We ran HSE on a (114)-oriented surface of ordered MgTe0.75Se0.25 (space group No. 115) (Mg4Te3Se termination above Mg4Te3Se, from the bulk band edges) and found that its E_vac − E_VBM is 6.36 eV. We ran HSE on a (01-15)-oriented surface of CaO2V (space group No. 166) (a half-occupied layer of O termination above a half-occupied layer of V, a half-occupied layer of O and Ca, from the bulk band edges) and found that its E_vac − E_VBM is 4.14 eV. When a (010)-oriented surface of Ag2S2SnTe (space group No. 36) (2 Ag termination above 2 S, from the bulk band edges) is calculated with r2SCAN+rVV10, the E_vac − E_VBM is 5.53 eV. We ran HSE on a (331)-oriented surface of dicesium hexachloroiridate (space group No. 225) (2 Cl termination above CsCl, from the bulk band edges) and found that its E_vac − E_VBM is 7.11 eV. When a (71-1)-oriented surface of Ga4O8Ti (space group No. 12) (Ga4O8Ti termination above Ga4O8Ti, from the bulk band edges) is calculated with HSE, the E_vac − E_VBM is 8.72 eV. When a (111)-oriented surface of C9H9ClCuN5 (space group No. 2) (H termination above CHCl, from the bulk band edges) is calculated with r2SCAN+rVV10, the E_vac − E_VBM is 5.84 eV. When the (100) surface of Y2VO4(PO4) (space group I-4m2) (ending in O over O and Y2VO4P, from the bulk band edges) is calculated with HSE, the E_vac − E_VBM is 8.65 eV. When a (100)-oriented surface of F3GaH3N (space group No. 39) (a half-occupied layer of F termination above H, from the bulk band edges) is calculated with r2SCAN+rVV10, the E_vac − E_VBM is 8.82 eV. When a (20-1)-oriented surface of O22Si4Sr4Ti5 (space group No. 12) (a half-occupied layer of O termination above TiO2, from the bulk band edges) is calculated with r²SCAN, the E_vac − E_VBM is 7.76 eV. When the (001) surface of BaNd2PtO5 (space group P4/mbm) (ending in half a plane of O over Nd2O, from the bulk band edges) is calculated with r²SCAN (remark: 4f levels left out), the E_vac − E_VBM is 5.31 eV. When a (001)-oriented surface of potassium tetrafluoroargentate (space group No. 140) (a half-occupied layer of Ag termination above 2 F, from the bulk band edges) is calculated with r²SCAN, the E_vac − E_VBM is 9.46 eV. When a (101)-oriented surface of Cu2InO4 (space group No. 88) (O termination above O and 3 Cu, from the bulk band edges) is calculated with r²SCAN, the E_vac − E_VBM is 6.71 eV. We ran HSE on a (20-1)-oriented surface of bismuth scandium oxide (space group No. 15) (a half-occupied layer of Sc termination above Bi, from the bulk band edges) and found that its E_vac − E_VBM is 5.45 eV. We ran HSE on a (103)-oriented surface of Ruddlesden-Popper Al2La2O7Sr (a half-occupied layer of Sr termination above O, from the bulk band edges) and found that its E_vac − E_VBM is 5.44 eV. We ran HSE on a (1-10)-oriented surface of C20H26O16Zn2 (space group No. 2) (CH2O (out of CH3O2) termination above C2H2, from the bulk band edges) and found that its E_vac − E_VBM is 6.55 eV. When a (0001)-oriented surface of F6MnNi (space group No. 148) (a half-occupied layer of Ni termination above 3 F, from the bulk band edges) is calculated with HSE, the E_vac − E_VBM is 11.10 eV. We ran HSE on the (100) surface of Al8O5(BO4)(BO3)3 (space group C2/m) (ending in O (out of 3 O) over O (out of AlO5), half a plane of Al, O, AlO4 (out of AlO5), 2 O (out of 3 O) and B, from the bulk band edges) and found that its E_vac − E_VBM is 9.70 eV. We ran HSE on the (1-21) surface of Cu2Mg7O9 (space group P-1) (ending in 2 O over Cu2Mg7O5, from the bulk band edges) and found that its E_vac − E_VBM is 5.71 eV. We ran r²SCAN on a (010)-oriented surface of Ca2N3Ta (space group No. 36) (N termination above Ca2Ta, from the bulk band edges) and found that its E_vac − E_VBM is 3.81 eV. When the (011) surface of C10H20CaN2O8S2 (space group P-1) (ending in O over 2 H, from the bulk band edges) is calculated with r2SCAN+rVV10, the E_vac − E_VBM is 7.03 eV. When a (021)-oriented surface of LaTe3Y (space group No. 63) (a half-occupied layer of Y termination above Te, from the bulk band edges) is calculated with r2SCAN+rVV10, the E_vac − E_VBM is 5.19 eV. We ran HSE on a (11-20)-oriented surface of In2MnO6Sn (space group No. 146) (O termination above 2 O, from the bulk band edges) and found that its E_vac − E_VBM is 6.55 eV. When a (20-21)-oriented surface of Ba2H3NO6 (space group No. 189) (a half-occupied layer of OH termination above O, from the bulk band edges) is calculated with r²SCAN, the E_vac − E_VBM is 5.74 eV. When a (201)-oriented surface of Mg3O4V (space group No. 65) (Mg3O4V termination above Mg3O4V, from the bulk band edges) is calculated with r2SCAN+U, the E_vac − E_VBM is 2.40 eV.